DFT results

At the r²SCAN+rVV10 level, AsGe₂ (R-3m, No. 166) shows a volume of 23.0 Å³ per atom.